Simulation summary

Crystal & Symmetry & Case & Theory & Remark & Result \\
\hline
Nb$_{2}$W$_{3}$C$_{2}$N$_{3}$ & P3m1 & - & PBE & - & density of states within about 0.4 eV of the Fermi level 0.287 states/eV per atom \\
TiIrO$_{4}$ & Cmmm & - & PBEsol & - & density of states within about 0.4 eV of the Fermi level 0.381 states/eV per atom \\
Tl$_{6}$Sb$_{5}$Bi & P$\bar{4}$m2 & - & r²SCAN & - & density of states within about 0.4 eV of the Fermi level 0.162 states/eV per atom \\
FeCo$_{2}$Pd$_{5}$ & Pm & - & PBE & - & density of states within about 0.4 eV of the Fermi level 0.979 states/eV per atom; spin polarisation near the Fermi level -56.39 %; largest spin moment on one atom 3.030 μB \\
dyscrasite (Ag$_{3}$Sb) & Pmm2 & Ag-site Mg (site 3 of 3), 1 out of 24 & PBEsol & - & density of states within about 0.4 eV of the Fermi level 0.273 states/eV per atom \\
InGaTe2 & Pm & - & PBEsol+D3(BJ) & - & density of states within about 0.4 eV of the Fermi level 0.407 states/eV per atom \\
PdNi$_{3}$Si$_{4}$ & Pm & - & PBE & - & density of states within about 0.4 eV of the Fermi level 0.284 states/eV per atom \\
Ti4Co7Ge6 & Im-3m & - & PBEsol & doubtful & density of states within about 0.4 eV of the Fermi level 0.618 states/eV per atom \\
δ3-MoN & - & neutral vacant Mo site (site 2 of 2), periodic cell with 32 atoms & revPBE & - & density of states within about 0.4 eV of the Fermi level 0.448 states/eV per atom \\
Mo$_{2}$GaC MAX phase & - & C-site N, 25% N substitution & PBE & - & density of states within about 0.4 eV of the Fermi level 0.612 states/eV per atom \\
W$_{2}$Ge$_{3}$ & I4/mmm & neutral vacant Ge site (14-fold site), periodic cell with 25 atoms & PBEsol & - & density of states within about 0.4 eV of the Fermi level 0.580 states/eV per atom \\
Mn2PtNi5 & P4/mmm & - & r²SCAN & - & density of states within about 0.4 eV of the Fermi level 0.637 states/eV per atom; spin polarisation near the Fermi level -28.65 %; largest spin moment on one atom 3.715 μB \\